Simulation summary

| crystal | symmetry | theory | result |
|---|---|---|---|
| TiCoNiGe | I-4m2 | r²SCAN | unscreened free-carrier plasma energy ħω_p 3.14 eV; minimum unscreened plasma energy over polarizations 2.69 eV; energy of the lowest plasmon mode 18.71 eV; total solar absorptance of an opaque surface 48 %; T_lum (film thickness 10 nm) 20 %; bandwidth of hyperbolic dispersion 0.00 eV |
| Nb3Rh2Pt3 | Pmmm | r²SCAN | unscreened free-carrier plasma energy ħω_p 4.43 eV; minimum unscreened plasma energy over polarizations 3.88 eV; energy of the lowest plasmon mode 12.44 eV; localized surface plasmon resonance quality factor −ε1/ε2 at 633 nm 0.06; total solar absorptance of an opaque surface 36 %; T_lum (film thickness 10 nm) 11 % |
| KPu2F6 | I4/mmm | r2SCAN+U | unscreened free-carrier plasma energy ħω_p 0.71 eV; energy of the lowest plasmon mode 0.48 eV; interband absorption edge 7.94 eV; width of the transparency window above the plasmon 7.46 eV; total solar absorptance of an opaque surface 92 %; T_lum (film thickness 10 nm) 93 % |
| Sr2NiAu | Amm2 | r²SCAN | unscreened free-carrier plasma energy ħω_p 3.56 eV; minimum unscreened plasma energy over polarizations 2.47 eV; energy of the lowest plasmon mode 5.00 eV; width of the transparency window above the plasmon 0.00 eV; localized surface plasmon resonance quality factor −ε1/ε2 at 633 nm 0.07; total solar absorptance of an opaque surface 46 % |
| Hf2ZnAl2 | C2/m | r²SCAN | unscreened free-carrier plasma energy ħω_p 3.09 eV; minimum unscreened plasma energy over polarizations 2.52 eV; energy of the lowest plasmon mode 15.99 eV; total solar absorptance of an opaque surface 46 %; T_lum (film thickness 10 nm) 26 %; bandwidth of hyperbolic dispersion 0.00 eV |
| RbPbBi | Imm2 | r2SCAN+rVV10 | unscreened free-carrier plasma energy ħω_p 3.97 eV; minimum unscreened plasma energy over polarizations 0.43 eV; energy of the lowest plasmon mode 10.67 eV; localized surface plasmon resonance quality factor −ε1/ε2 at 633 nm 1.1; total solar absorptance of an opaque surface 32 %; T_lum (film thickness 10 nm) 34 % |
| ψ-Au3In2 | - | r²SCAN | unscreened free-carrier plasma energy ħω_p 6.97 eV; minimum unscreened plasma energy over polarizations 6.43 eV; energy of the lowest plasmon mode 10.69 eV; localized surface plasmon resonance quality factor −ε1/ε2 at 633 nm 0.95; total solar absorptance of an opaque surface 24 %; T_lum (film thickness 10 nm) 22 % |
| Y2Rh2Ag | P4/mbm | r²SCAN | unscreened free-carrier plasma energy ħω_p 3.61 eV; minimum unscreened plasma energy over polarizations 3.44 eV; energy of the lowest plasmon mode 11.63 eV; total solar absorptance of an opaque surface 42 %; T_lum (film thickness 10 nm) 19 %; bandwidth of hyperbolic dispersion 0.00 eV |
| TaZn2Ga | P4/mmm | r²SCAN | unscreened free-carrier plasma energy ħω_p 5.37 eV; minimum unscreened plasma energy over polarizations 5.17 eV; energy of the lowest plasmon mode 16.41 eV; total solar absorptance of an opaque surface 49 %; T_lum (film thickness 10 nm) 25 %; bandwidth of hyperbolic dispersion 0.00 eV |
| RaAl4 | I4/mmm | r²SCAN | unscreened free-carrier plasma energy ħω_p 3.83 eV; minimum unscreened plasma energy over polarizations 2.05 eV; energy of the lowest plasmon mode 11.35 eV; total solar absorptance of an opaque surface 40 %; T_lum (film thickness 10 nm) 12 %; bandwidth of hyperbolic dispersion 0.15 eV |
| CaMgCu10 | Pmmm | r²SCAN | unscreened free-carrier plasma energy ħω_p 5.95 eV; minimum unscreened plasma energy over polarizations 5.20 eV; energy of the lowest plasmon mode 7.84 eV; localized surface plasmon resonance quality factor −ε1/ε2 at 633 nm 1.2; total solar absorptance of an opaque surface 25 %; T_lum (film thickness 10 nm) 37 % |
| Sr2Pd3AgAs4 | P-4m2 | r²SCAN | unscreened free-carrier plasma energy ħω_p 4.02 eV; minimum unscreened plasma energy over polarizations 3.11 eV; energy of the lowest plasmon mode 13.56 eV; localized surface plasmon resonance quality factor −ε1/ε2 at 633 nm 0.88; total solar absorptance of an opaque surface 40 %; T_lum (film thickness 10 nm) 55 % |